the transition state of the gas-phase protolysis WO2Cl2 + CH3C(O)OH → WO2(CH3C(O)O)Cl + HCl, singlet path / ωB97X-D3(BJ) / bond-forming H···Cl distance: 1.31 Å / Mayer bond order (MBO) of the H–Cl bond being formed: 0.89
the reactant complex of the gas-phase protolysis VCl4 + CH3OH → V(CH3O)Cl3 + HCl, doublet / ωB97X-D3(BJ) / r_H–Cl (bond formed during the reaction): 2.57 Å / H–Cl Mayer BO (bond made in the reaction): 0.03
reactant adduct in the vapor-phase protolysis step Mo(OH)2Cl2 + H2O → Mo(OH)3Cl + HCl, spin triplet / ωB97X-D3(BJ) / r_H–Cl (bond formed during the reaction): 2.76 Å / H–Cl Mayer BO (bond made in the reaction): 0.02
reactant adduct in the vapor-phase protolysis step YCl3 + HCOOH → Y(HCOO)Cl2 + HCl, spin singlet / ωB97X-D3(BJ) / r_H–Cl (bond formed during the reaction): 2.04 Å / H–Cl Mayer BO (bond made in the reaction): 0.18
transition state of the gas-phase protolysis Mo((CH3)3CN)2Cl2 + N2H4 → Mo((CH3)3CN)2(NH2NH)Cl + HCl, elementary reaction 2 of 2 in the spin-singlet route / ωB97X-D3(BJ) / r_H–Cl (bond formed during the reaction): 1.29 Å / H–Cl Mayer BO (bond made in the reaction): 0.93
reaction of RhCl3F3 with HCl to form RhCl4F2 and HF in the gas phase / ωB97X-D3(BJ) / separation between the H and Cl atoms of the second reactant's reacting bond: 1.28 Å / BO_Mayer(H–Cl) of the reacting bond in reactant 2: 0.99
the reactant complex of the gas-phase protolysis ScClF2 + HF → ScF3 + HCl, singlet / ωB97X-D3(BJ) / r_H–Cl (bond formed during the reaction): 2.02 Å / H–Cl Mayer BO (bond made in the reaction): 0.16
transition state for conversion of BCl2OH and H2O into BCl(OH)2 and HCl by homogeneous vapor-phase protonolysis, singlet-state reaction / ωB97X-D3(BJ) / bond-forming H···Cl distance: 1.63 Å / Mayer bond order (MBO) of the H–Cl bond being formed: 0.46
the transition state of the gas-phase reaction HfCpCl3 + Si(NH2)(OSiH3)3 → Hf(NHSi(OSiH3)3)CpCl2 + HCl, singlet path; second reactant: a molecular model of an amino group on oxide; surface modeled: silicon oxynitride / ωB97X-D3(BJ) (remark: another of the model's groups binds in the highest saddle, which may lie too low) / bond-forming H···Cl distance: 1.34 Å / Mayer bond order (MBO) of the H–Cl bond being formed: 0.80
the transition state of the gas-phase protolysis TaH2Cl3 + H2 → TaH3Cl2 + HCl, singlet path / ωB97X-D3(BJ) / bond-forming H···Cl distance: 1.32 Å / Mayer bond order (MBO) of the H–Cl bond being formed: 0.85
transition state for conversion of SiHCl3 and PH3 into PH2SiHCl2 and HCl by homogeneous vapor-phase protonolysis, singlet-state reaction / ωB97X-D3(BJ) / bond-forming H···Cl distance: 1.78 Å / Mayer bond order (MBO) of the H–Cl bond being formed: 0.28
transition state for conversion of Ta(CH3)3Cl2 and CH3OH into Ta(CH3O)(CH3)3Cl and HCl by homogeneous vapor-phase protonolysis, singlet-state reaction / ωB97X-D3(BJ) / bond-forming H···Cl distance: 1.50 Å / Mayer bond order (MBO) of the H–Cl bond being formed: 0.59